{"formula": "orthorhombic MgPdZn", "sg": "Cmcm, orthorhombic", "xc": "DFT (r2SCAN)", "density of electronic states at ε_F [per eV per atom]": 0.24}